First-principles data

bare (0001) surface of α-Al2O3, ordered monolayer of the thiol C6H6S (R-SH → RS* + H*, R = phenyl, H* on a surface anion), 5.11 molecules per nm², 2 per cell
functional: optB88-vdW on rev-vdW-DF2 geometries
remark: not checked against measurements
average reaction energy per adsorbate (uncoated surface and gas as reference, negative = favourable): -1.71 eV

bare Cu2O(111), ordered monolayer of the carboxylic acid C7H6O2 (R-COOH → RCOO* + H*, R = phenyl, H* on a surface anion), 3.23 molecules per nm², 1 per cell
functional: r2SCAN+rVV10 on rev-vdW-DF2 geometries
remark: not checked against measurements; a non-stoichiometric surface may be more stable; protons moved, so the layer isn't quite the equation's product; includes a rearrangement of the surface
average reaction energy per adsorbate (uncoated surface and gas as reference, negative = favourable): -1.92 eV